DFT results

Ca3PN3 (space group P4/mmm) | DFT-LDA | DOS near E_F (about ±0.2 eV) 0.385 states/eV per atom
Sn2Au2CuAg3 (space group Amm2) | DFT-LDA | DOS near E_F (about ±0.2 eV) 0.270 states/eV per atom
Li2SbTe (space group Amm2) | DFT (PBEsol) | DOS near E_F (about ±0.2 eV) 0.246 states/eV per atom | average v_F 11.23 10⁵ m/s | orientationally averaged unscreened plasma frequency 6.301 eV | direction-averaged ρλ 14.53 10⁻¹⁶ Ω m²
Sr2CoO2Cl2 (space group I4/mmm) | PBEsol+SOC | DOS near E_F (about ±0.2 eV) 0.473 states/eV per atom | largest local magnetic moment (spin contribution) 2.087 μ_B | largest magnitude of the atomic orbital moment μ_L 0.105 μ_B